Within r2SCAN+rVV10, the CsI4(100) surface (P21/c) (top layer a half-occupied layer of I, then a half-occupied layer of I and I, from the bulk band edges) is found to have an IP of 6.11 eV.